Q: What does r2SCAN+rVV10 shifted to the HSE06 gap give for Tl3Pm2ErTe6 [No. 12]?
A: The refractive index in the long-wavelength limit is 3.02, the high-frequency relative permittivity is 9.11, the RI at 589 nm is 3.57, the long-wavelength birefringence is 0.041, the 589 nm birefringence is 0.030 and the direct absorption edge (α = 1 μm⁻¹) is 2.21 eV.

Q: What does r2SCAN+rVV10 shifted to the HSE06 gap give for AgSbCl6 [No. 12]?
A: The refractive index in the long-wavelength limit is 2.04, the high-frequency relative permittivity is 4.15, the RI at 589 nm is 2.19, the long-wavelength birefringence is 0.302, the 589 nm birefringence is 0.498 and the direct absorption edge (α = 1 μm⁻¹) is 3.08 eV.

Q: What does r2SCAN+rVV10 shifted to the HSE06 gap give for LiY(BH4)4 [No. 111]?
A: The refractive index in the long-wavelength limit is 1.61, the high-frequency relative permittivity is 2.60, the RI at 589 nm is 1.63, the long-wavelength birefringence is 0.040, the 589 nm birefringence is 0.043 and the V-number is 43.

Task: estimate the r2SCAN+rVV10 shifted to the HSE06 gap result for Tl2ZrS3 [No. 11].
Answer: refractive index in the long-wavelength limit 2.93, high-frequency relative permittivity 8.59, RI at 589 nm 3.35, long-wavelength birefringence 0.064, 589 nm birefringence 0.089 and direct absorption edge (α = 1 μm⁻¹) 1.86 eV

Q: What does r2SCAN+rVV10 shifted to the HSE06 gap give for C28H26N4O4 [No. 2]?
A: The refractive index in the long-wavelength limit is 1.81, the high-frequency relative permittivity is 3.26, the RI at 589 nm is 1.89, the long-wavelength birefringence is 0.465, the 589 nm birefringence is 0.609 and the direct absorption edge (α = 1 μm⁻¹) is 3.31 eV.

Task: estimate the r2SCAN+U+rVV10 shifted to the HSE06 gap result for KBaFe2Br8 [No. 1].
Answer: refractive index in the long-wavelength limit 1.87, high-frequency relative permittivity 3.50, RI at 589 nm 1.97, long-wavelength birefringence 0.052, 589 nm birefringence 0.091 and direct absorption edge (α = 1 μm⁻¹) 2.60 eV

Q: What does r2SCAN shifted to the HSE06 gap give for AuRhS2 [No. 15]?
A: The refractive index in the long-wavelength limit is 3.70, the high-frequency relative permittivity is 13.7, the RI at 589 nm is 4.60, the long-wavelength birefringence is 0.366, the 589 nm birefringence is 0.945 and the direct absorption edge (α = 1 μm⁻¹) is 1.23 eV.

Q: What does r2SCAN+U shifted to the HSE06 gap give for EuCrF6 [No. 225]?
A: The refractive index in the long-wavelength limit is 1.51, the high-frequency relative permittivity is 2.29, the RI at 589 nm is 1.59, the V-number is 5.7, the direct absorption edge (α = 1 μm⁻¹) is 3.14 eV and the calculated absorption onset relative to the band gap is 0.04 eV.